crystal, space group, method, threshold energy for direct absorption of 1 per micrometer [eV], calculated offset of the absorption onset above the band gap [eV], threshold energy for direct absorption of 10 per micrometer [eV], "linear absorption coefficient (direct transitions, 589 nm) [per μm]", ideal PCE at 0.5 μm absorber thickness (direct transitions only) [%]
Na3WO4F, #62, r²SCAN shifted to the HSE06 gap, 7.02, 0.66, 7.06, 0.00, 0.0
double perovskite Sr2EuSbO6, -, r²SCAN shifted to the HSE06 gap, 3.73, 0.09, 3.80, 0.00, 0.5
Cs3KAs2O5, #8, r²SCAN shifted to the HSE06 gap, 3.82, 0.05, 4.10, 0.00, 0.2
Ag2FeSiS4, Pc, r²SCAN shifted to the HSE06 gap, 2.93, 0.12, 3.30, 0.00, 4.6
CsRb2CaBr5, Immm, r²SCAN+rVV10 shifted to the HSE06 gap, 5.41, 0.24, 6.37, 0.00, 0.0
Na2BaHfF8, #10, r²SCAN shifted to the HSE06 gap, 7.95, 0.75, 9.40, 0.00, 0.0
CsCdCrCl6, P312, r²SCAN+U+rVV10 shifted to the HSE06 gap, 4.25, 0.05, 4.84, 0.00, 0.0
InAsS4, I-4, r²SCAN+rVV10 shifted to the HSE06 gap, 3.38, 0.44, 3.52, 0.00, 1.6
LuInBr6, C2, r²SCAN+rVV10 shifted to the HSE06 gap, 3.91, 0.13, 4.12, 0.00, 0.1
Sr2LuSbO6, #12, r²SCAN shifted to the HSE06 gap, 5.67, 0.17, 6.31, 0.00, 0.0
Sr3RhAmO6, #167, r²SCAN shifted to the HSE06 gap, 3.21, 0.02, 4.76, 0.00, 0.8
NaBaUO4, #107, r²SCAN+U shifted to the HSE06 gap, 5.22, 1.61, 5.52, 0.00, 0.1
FrAtCl2, R-3m, r²SCAN+rVV10 shifted to the HSE06 gap, 3.44, 0.42, 5.23, 0.00, 1.3
C9H9NO4, #2, r²SCAN+rVV10 shifted to the HSE06 gap, 3.57, 0.02, 3.84, 0.00, 1.0
Bi2CuO3(SO4), #15, r²SCAN shifted to the HSE06 gap, 3.94, 0.02, 3.98, 0.00, 0.1
BaSn4(PO4)6, R-3, r²SCAN shifted to the HSE06 gap, 6.52, 0.79, 7.02, 0.00, 0.0